DFT results

| Crystal | Symmetry | System | Theory | Average displacement of first-nearest-neighbor atoms away from the defect site [Å] | Maximum atomic displacement in the host lattice [Å] |
|---|---|---|---|---|---|
| Ag2MgSiS4 | I-42m | neutral Mg-on-Si antisite defect, 32-atom cell | r2SCAN meta-GGA | 0.259 | 0.275 |
| L12 Cu3Ag | Pm-3m | neutral Ag-on-Cu antisite defect, 32-atom cell | r2SCAN meta-GGA | 0.054 | 0.060 |
| strontium magnesium palladium silicide Sr2MgPd4Si3 | P-4m2 | neutral Mg-on-Si antisite defect (5-fold site), 40-atom cell | r2SCAN meta-GGA | 0.294 | 0.339 |
| lithium silver iodide LiAg3I4 | I-42m | neutral Li-on-Ag antisite defect (site 1 of 2), 32-atom cell | r2SCAN meta-GGA | -0.067 | 0.068 |